Simulation summary

compound; space group; system; method; remark; net spin moment of the cell [μB]; largest spin moment on one atom [μB]
stannite Cu2ZnGeS4; I-42m; Cr substituting for Ge, 1 in 5; r2SCAN; -; 2; 2.357
Cs2Na3LiAs2; Pm; neutral Cs vacancy (site 2 of 2), 32-atom cell; LDA; doubtful; 0.237; 0.044